PET-OMat-S (machine-learned potential) gives tetragonal NbAl$_2$Mn$_3$ (P4/mmm) a shear modulus (Hill average) of 70.52 GPa, a Young's modulus (Hill average) of 182.7 GPa, an elastic constant C11 of 202.5 GPa, an elastic constant C12 of 121.1 GPa, an elastic constant C13 of 111.0 GPa and an elastic constant C33 of 251.7 GPa.

MACE-MPA-0 (machine-learned potential) gives trigonal Al$_3$BN$_2$P$_2$ (P3m1) a shear modulus (Hill average) of 58.41 GPa, a Young's modulus (Hill average) of 150.5 GPa, an elastic constant C11 of 183.6 GPa, an elastic constant C12 of 74.16 GPa, an elastic constant C13 of 75.81 GPa and an elastic constant C33 of 257.4 GPa.

rigid-ion Morse (force field) gives orthorhombic ordered Sn$_{0.25}$Si$_{0.75}$O$_2$ (Pmmm) a shear modulus (Hill average) of 128.5 GPa, a Young's modulus (Hill average) of 335.0 GPa, a Poisson's ratio (Hill average) of 0.304, a longitudinal speed of sound in a polycrystal of 9.578 km/s, a transverse speed of sound in a polycrystal of 5.086 km/s and an elastic Debye temperature of 807.0 K.

MACE-MPA-0 (machine-learned potential) gives rhombohedral Sc$_2$InAlN$_4$ (R3m) a shear modulus (Hill average) of 114.7 GPa, a Young's modulus (Hill average) of 288.0 GPa, an elastic constant C11 of 380.1 GPa, an elastic constant C12 of 133.2 GPa, an elastic constant C13 of 91.05 GPa and an elastic constant C33 of 376.7 GPa.